Computed values

When monoclinic Zn₂MnV₃O₈ [C2/m, #12] is calculated with DFT-HSE06, the electronic permittivity is 4.65, the refractive index is 2.16, the birefringence is 0.116, the reflectance below the gap is 0.134 and the electronic polarisability is 19.6 Å³ per formula unit.